Simulation summary

| compound | system | functional | result |
|---|---|---|---|
| Ba-substituted polar orthorhombic HfO2 with Ba on 3.12% of cation sites and 1.56% of the O sites vacant to compensate it | on a (001) polar-phase template at -2% epitaxial strain, in its own energetically favored orientation, one Hf31BaO63 quasirandom configuration | r2SCAN+rVV10 | mean Bader charge on Ba atoms 1.53 e; mean Bader charge on Hf atoms 2.72 e; mean Bader charge on O atoms -1.36 e |
| Ba-substituted polar orthorhombic ZrO2 with Ba on 3.12% of cation sites and 1.56% of the O sites vacant to compensate it | (001) film, -3% biaxial strain, one Zr31BaO63 SQS | r2SCAN+rVV10 | mean Bader charge on Ba atoms 1.52 e; mean Bader charge on Zr atoms 2.68 e; mean Bader charge on O atoms -1.34 e |